First-principles data

When (NH4)2Fe(SO4)2·6H2O (P21/c) is calculated with r2SCAN+U+rVV10, the mean Bader basin volume (N) is 15.9 Å³, the mean Bader basin volume (H) is 2.0 Å³, the mean Bader basin volume (Fe) is 9.8 Å³, the mean Bader basin volume (S) is 3.6 Å³ and the mean Bader basin volume (O) is 17.2 Å³.

We ran r²SCAN on Y3PdAl2 (P4/mmm) and found that its mean Bader basin volume (Y) is 16.9 Å³, its mean Bader basin volume (Pd) is 28.3 Å³ and its mean Bader basin volume (Al) is 28.9 Å³.

We ran r²SCAN on Cu2RhMg8 (C2/m) and found that its mean Bader basin volume (Mg) is 7.7 Å³, its mean Bader basin volume (Rh) is 55.2 Å³ and its mean Bader basin volume (Cu) is 41.9 Å³.

When Bi3BaSb (P-1) is calculated with r2SCAN+rVV10, the mean Bader basin volume (Ba) is 29.3 Å³, the mean Bader basin volume (Bi) is 35.7 Å³ and the mean Bader basin volume (Sb) is 38.4 Å³.

We ran r2SCAN+rVV10 on C14H22 (P2_1/c) and found that its mean Bader basin volume (C) is 9.5 Å³ and its mean Bader basin volume (H) is 6.9 Å³.

We ran r2SCAN+rVV10 on C2H7CuNO6P2 (P21/c) and found that its mean Bader basin volume (N) is 9.8 Å³, its mean Bader basin volume (H) is 4.0 Å³, its mean Bader basin volume (Cu) is 9.9 Å³, its mean Bader basin volume (C) is 10.0 Å³, its mean Bader basin volume (P) is 3.5 Å³ and its mean Bader basin volume (O) is 16.6 Å³.

We ran r²SCAN on BiErGeO5 (Pbca) and found that its mean Bader basin volume (Er) is 12.6 Å³, its mean Bader basin volume (Bi) is 20.1 Å³, its mean Bader basin volume (Ge) is 7.7 Å³ and its mean Bader basin volume (O) is 14.1 Å³.

When AuPd5Ba8 (I-4) is calculated with r²SCAN, the mean Bader basin volume (Ba) is 30.2 Å³, the mean Bader basin volume (Pd) is 39.3 Å³ and the mean Bader basin volume (Au) is 41.3 Å³.

When AgBa (Cmcm) is calculated with r²SCAN, the mean Bader basin volume (Ba) is 34.1 Å³ and the mean Bader basin volume (Ag) is 38.8 Å³.

When InPt3O6 (Cmmm) is calculated with r²SCAN, the mean Bader basin volume (Pt) is 15.4 Å³, the mean Bader basin volume (In) is 12.1 Å³ and the mean Bader basin volume (O) is 10.1 Å³.

We ran r²SCAN on Ga2Sr3 (C2/c) and found that its mean Bader basin volume (Sr) is 24.0 Å³ and its mean Bader basin volume (Ga) is 45.4 Å³.

When Zn5Au7 (C2/m) is calculated with r²SCAN, the mean Bader basin volume (Au) is 19.3 Å³ and the mean Bader basin volume (Zn) is 11.9 Å³.

We ran r2SCAN+U on MnLiP3O9 (P2_12_12_1) and found that its mean Bader basin volume (Li) is 3.1 Å³, its mean Bader basin volume (Mn) is 9.8 Å³, its mean Bader basin volume (P) is 2.9 Å³ and its mean Bader basin volume (O) is 15.5 Å³.

When ZrSr3Si2O9 (P2_1/c) is calculated with r²SCAN, the mean Bader basin volume (Sr) is 16.9 Å³, the mean Bader basin volume (Zr) is 10.4 Å³, the mean Bader basin volume (Si) is 2.8 Å³ and the mean Bader basin volume (O) is 16.5 Å³.

When Bi2YLi2Na (P-3m1) is calculated with r²SCAN, the mean Bader basin volume (Na) is 9.7 Å³, the mean Bader basin volume (Li) is 4.0 Å³, the mean Bader basin volume (Y) is 18.6 Å³ and the mean Bader basin volume (Bi) is 54.5 Å³.

We ran r²SCAN on InCuTm (P-62m) and found that its mean Bader basin volume (Tm) is 16.5 Å³, its mean Bader basin volume (Cu) is 19.8 Å³ and its mean Bader basin volume (In) is 23.9 Å³.

When InCa3Cs4Cl12 (Im-3m) is calculated with r2SCAN+rVV10, the mean Bader basin volume (Cs) is 39.5 Å³, the mean Bader basin volume (Ca) is 12.6 Å³, the mean Bader basin volume (In) is 18.1 Å³ and the mean Bader basin volume (Cl) is 34.1 Å³.

We ran r2SCAN+rVV10 on C2H6N8O3 (P-1) and found that its mean Bader basin volume (C) is 4.8 Å³, its mean Bader basin volume (H) is 2.9 Å³, its mean Bader basin volume (O) is 15.5 Å³ and its mean Bader basin volume (N) is 12.7 Å³.

When Y2ScB6 (Pbam) is calculated with r²SCAN, the mean Bader basin volume (Y) is 13.6 Å³, the mean Bader basin volume (Sc) is 9.6 Å³ and the mean Bader basin volume (B) is 11.3 Å³.

When Bi3Sr6Sb (P2_1/c) is calculated with r2SCAN+rVV10, the mean Bader basin volume (Sr) is 24.7 Å³, the mean Bader basin volume (Bi) is 71.1 Å³ and the mean Bader basin volume (Sb) is 63.3 Å³.

We ran r²SCAN on MgLiSbO4 (Imma) and found that its mean Bader basin volume (Li) is 3.4 Å³, its mean Bader basin volume (Mg) is 4.6 Å³, its mean Bader basin volume (Sb) is 9.2 Å³ and its mean Bader basin volume (O) is 15.5 Å³.

We ran r²SCAN on SnAlAu4Cu2 (R-3m) and found that its mean Bader basin volume (Cu) is 11.8 Å³, its mean Bader basin volume (Au) is 21.1 Å³, its mean Bader basin volume (Al) is 6.1 Å³ and its mean Bader basin volume (Sn) is 17.4 Å³.

We ran r²SCAN on CuBaAsS3 (Pbam) and found that its mean Bader basin volume (Ba) is 26.2 Å³, its mean Bader basin volume (Cu) is 14.3 Å³, its mean Bader basin volume (As) is 24.1 Å³ and its mean Bader basin volume (S) is 27.8 Å³.

When Sc2SiSe (Cmcm) is calculated with r²SCAN, the mean Bader basin volume (Sc) is 11.6 Å³, the mean Bader basin volume (Si) is 24.9 Å³ and the mean Bader basin volume (Se) is 28.7 Å³.